Task: estimate the r²SCAN result for substitutional P on the Ga site at the Ga-core 90° Shockley partial in GaAs [#216] (Burgers vector 1/6⟨112⟩, line along ⟨110⟩, glide plane (111), core structure: glide set, with the double-period reconstruction, one defect per 16.0 Å of line).
Answer: distance from P to its nearest atom (at the core, charge +2) 2.36 Å, Löwdin charge of P (at the core, charge +2) 0.20 e, distance of its best site from the core's centre (charge +2) 1.0 Å and excess Voronoi volume of its best site in the clean core (charge +2) -0.3 %